Calculated properties

Task: estimate the r²SCAN ΔSCF on r²SCAN+rVV10 geometries result for a surface Si atom (bonded to 3 Si, and to C of the adsorbate; 0.4 Å below the adsorbate-free surface's top heavy atom; one of 2 alike) beside intact adsorbed C2H2 on pristine p(2×2)-reconstructed Si(100) with buckled dimers (coverage = 0.85/nm2).
Answer: Si 2p3/2 binding energy (referenced to the vacuum level of the adsorbate-free surface, calibrated to one measured line) 104.12 eV, Si 2p3/2 BE shift from the substrate signal -0.12 eV, Si 2p3/2 core-level shift excluding final-state screening, relative to the same line of the substrate -0.28 eV and Si 2p3/2 core-level shift from the substrate line (final-state part only) 0.16 eV

Task: estimate the PBEsol ΔSCF on r²SCAN+rVV10 geometries result for a surface Si atom (bonded to 4 O; 2.9 Å below the surface's top heavy atom; one of 4 alike) of (101)-oriented α-cristobalite SiO<sub>2</sub> with a single-silanol surface concentration of 4.9 × 10¹⁴ cm⁻² (remark: its lab check passed, but had no case like this).
Answer: silicon 2p3/2 ionisation energy referred to the vacuum level and calibrated against one measured line 108.39 eV

Q: What does PBEsol ΔSCF on r²SCAN+rVV10 geometries give for a Si atom (bonded to H and 3 N) of intact adsorbed SiH(NMe2)3 on F/a-Al<sub>2</sub>O<sub>3</sub> at 7.2 F atoms nm⁻² (coverage = 0.90/nm2) (remark: its lab check passed, but had no case like this; one small patch, and a learned potential made the glass; the surface is metastable, as it has a lower form)?
A: The Si 2p3/2 binding energy (referenced to the vacuum level of the adsorbate-free surface, calibrated to one measured line) is 107.54 eV.

Task: estimate the r²SCAN ΔSCF on r²SCAN+rVV10 geometries result for a Si atom (bonded to 3 C and N) of intact adsorbed SiMe3(NMe2) on clean CoSi<sub>2</sub>(111) surface with Si–Co–Si trilayer termination (coverage = 0.91/nm2) (remark: its lab check passed, but had no case like this; the hole is probably overscreened in this small cell).
Answer: Fermi-referenced Si 2p3/2 XPS binding energy calibrated to a single measured peak 101.20 eV, Si 2p3/2 BE shift from the substrate signal 1.82 eV and Si 2p3/2 core-level shift from the substrate line (final-state part only) 1.72 eV

Task: estimate the r²SCAN ΔSCF on r²SCAN+rVV10 geometries result for a surface Si atom (bonded to 3 N, and to O of the adsorbate; 2.4 Å below the adsorbate-free surface's top heavy atom) beside reacted W(CO)6 (inserted into a surface Si-N bond) on NH<sub>2</sub>/NH-terminated a-Si<sub>3</sub>N<sub>4</sub> (4.3 NH<sub>2</sub> nm⁻², 4.3 NH nm⁻²) (coverage = 0.86/nm2) (remark: its lab check passed, but had no case like this; one small patch, and a learned potential made the glass; the surface is metastable, as it has a lower form; other products may be lower).
Answer: Si 2p3/2 binding energy (referenced to the vacuum level of the adsorbate-free surface, calibrated to one measured line) 105.37 eV, Si 2p3/2 BE shift from the substrate signal 0.14 eV, Si 2p3/2 core-level shift excluding final-state screening, relative to the same line of the substrate 0.07 eV and Si 2p3/2 core-level shift from the substrate line (final-state part only) 0.07 eV

Task: estimate the PBEsol ΔSCF on r²SCAN+rVV10 geometries result for a Si atom (bonded to H and 3 N, and to O of the surface) of intact adsorbed SiH(NMe2)3 on bare a-InGaZnO<sub>4</sub> surface (coverage = 0.86/nm2) (remark: its lab check passed, but had no case like this; one small patch, and a learned potential made the glass; at best metastable, as a reacted form is lower; a bond of the surface opens).
Answer: Si 2p3/2 binding energy (referenced to the vacuum level of the adsorbate-free surface, calibrated to one measured line) 106.82 eV

Q: What does r²SCAN ΔSCF on r²SCAN+rVV10 geometries give for a Si atom (bonded to C and 3 Cl) of intact adsorbed Si(nPr)Cl3 on (2×2)-O_hcp/Ru(0001) at θ_O = 0.25 (coverage = 0.99/nm2) (remark: its lab check passed, but had no case like this; at best metastable, as a reacted form is lower)?
A: The Fermi-referenced Si 2p3/2 XPS binding energy calibrated to a single measured peak is 102.77 eV.

Task: estimate the RPBE ΔSCF on r²SCAN+rVV10 geometries result for a Si atom (bonded to 2 H and 2 Cl, and to 2 Cu of the surface) of intact adsorbed SiH2Cl2 on pristine Cu(111) (coverage = 1.14/nm2) (remark: its lab check passed, but had no case like this).
Answer: Fermi-referenced Si 2p3/2 XPS binding energy calibrated to a single measured peak 101.35 eV

Task: estimate the PBEsol ΔSCF on r²SCAN+rVV10 geometries result for a Si atom (in C6H18N3Si; bonded to 3 N, and to Ir of the surface) of reacted SiH(NMe2)3 (split into C6H18N3Si (on Ir) and H (on Ir)) on pristine Ir(111) (coverage = 0.98/nm2) (remark: its lab check passed, but had no case like this; other products may be lower).
Answer: Fermi-referenced Si 2p3/2 XPS binding energy calibrated to a single measured peak 100.89 eV

Task: estimate the RPBE ΔSCF on r²SCAN+rVV10 geometries result for a surface Si atom (bonded to 4 Ti, and to 2 C and W of the adsorbate; 0.2 Å above the adsorbate-free surface's top heavy atom) beside intact adsorbed W(CO)6 on bare (001) surface of C54-TiSi<sub>2</sub> (coverage = 0.64/nm2) (remark: its lab check passed, but had no case like this; the thin slab distorts; the surface is metastable, as it has a lower form; at best metastable, as a reacted form is lower).
Answer: Fermi-referenced Si 2p3/2 XPS binding energy calibrated to a single measured peak 99.80 eV and Si 2p3/2 BE shift from the substrate signal 0.72 eV

Q: What does RPBE ΔSCF on r²SCAN+rVV10 geometries give for a surface Si atom (bonded to H, 4 Ni and Si, and to Al of the adsorbate; 0.1 Å below the adsorbate-free surface's top heavy atom) beside intact adsorbed AlH3(NMe3) on clean NiSi(010) surface (indexed in Pnma with b as the shortest axis) (coverage = 0.89/nm2) (remark: its lab check passed, but had no case like this; the thin slab distorts; the surface is metastable, as it has a lower form; at best metastable, as a reacted form is lower)?
A: The Fermi-referenced Si 2p3/2 XPS binding energy calibrated to a single measured peak is 99.81 eV and the Si 2p3/2 BE shift from the substrate signal is 0.13 eV.

Task: estimate the RPBE ΔSCF on r²SCAN+rVV10 geometries result for a Si atom (in H7NSi3; bonded to 2 H and N, and to 2 W of the surface; Si-N 1.82 Å, Si-surface W 2.53 to 2.65 Å) of reacted trisilylamine (split into H8NSi3 (on W) and H (on W)) on bare W(110) (coverage 0.88 per nm²) (remark: its lab check passed, but had no case like this; other products may be lower).
Answer: Fermi-referenced Si 2p3/2 XPS binding energy calibrated to a single measured peak 100.58 eV

Task: estimate the PBEsol ΔSCF on r²SCAN+rVV10 geometries result for a Si atom (in BrSi; bonded to Br, and to 2 Ru of the surface) of reacted SiBr4 (split into BrSi (on Ru), 2 × Br (on Al and Ru) and Br (on Ru)) on bare (110) face of RuAl (coverage = 1.00/nm2) (remark: its lab check passed, but had no case like this; other products may be lower).
Answer: Fermi-referenced Si 2p3/2 XPS binding energy calibrated to a single measured peak 99.82 eV

Task: estimate the HSE06 ΔSCF on r²SCAN+rVV10 geometries result for a Si atom (bonded to 3 Cl and Si, and to 2 O of the surface) of intact adsorbed Si2Cl6 on hydroxylated monoclinic HfO<sub>2</sub> (-111) facet with 2.3 terminal OH and 2.3 μ-OH groups per nm² (coverage = 0.76/nm2) (remark: its lab check passed, but had no case like this; partly dissociated, with a bond stretched by over 18%; at best metastable, as a reacted form is lower).
Answer: Si 2p3/2 binding energy (referenced to the vacuum level of the adsorbate-free surface, calibrated to one measured line) 107.44 eV

Task: estimate the RPBE ΔSCF on r²SCAN+rVV10 geometries result for a Si atom (in C3H9Si; bonded to 3 C, and to O of the surface) of the adsorbed product of the step SiMe3(NMe2) → SiMe3* + NMe2* on Mo(110)-(2×1) with 0.5 ML of O in threefold hollow sites (coverage = 0.89/nm2) (remark: its lab check passed, but had no case like this; the product may have lower forms).
Answer: Fermi-referenced Si 2p3/2 XPS binding energy calibrated to a single measured peak 101.04 eV